Calculated properties

Q: What does GGA-PBEsol give for substitutional Ir in Si (neutral charge state with 1 unpaired electron) (remark: rough, as its electronic state depends on the k-points)?
A: The nearest-neighbor Ir–Si distance is 2.30 Å, the Ir–Si stretching force constant for the nearest Si atom is 11.6 eV/Å², the 2nd to 4th shortest Ir–Si interatomic distance is 2.31 Å and the bond-stretching force constant between iridium and each of its 2nd to 4th closest silicon atoms is 10.6 eV/Å².